First-principles data

TPSSh gives CuNCO in P21/m (+0.75% biaxial strain parallel to (001)) a calculated direct band gap of 4.098 eV.
r²SCAN+D3(BJ) predicts that C4H10N4Se2 in P21/c has a calculated direct band gap of 2.846 eV.
r²SCAN gives lutetium tantalate (LuTaO4) in Cmc21 a calculated direct band gap of 4.290 eV.
sX-LDA predicts that KTlCdSnSe4 in I222 (cell parameters taken from KTlCdSnTe4) has a calculated direct band gap of 2.468 eV.
HSE predicts that andalusite (Al2SiO5) (under +5.4% shear between [100] and [001]) has a calculated direct band gap of 6.800 eV. In experiments on unstrained Al2SiO5 (andalusite, Pnnm), the band gap is 9.2 eV (300 K, normal-incidence specular reflectance).
rev-vdW-DF2 predicts that As4Te3S3 in Cm has a calculated direct band gap of 0.738 eV.
rSCAN gives LiCu7O4 in C2/m a calculated direct band gap of 1.093 eV.
r²SCAN predicts that Cd2SnGeP2Sb2 in C2 (remark: doubtful: the gap is so narrow that the bands may be crossed or inverted) has a calculated direct band gap of 0.110 eV.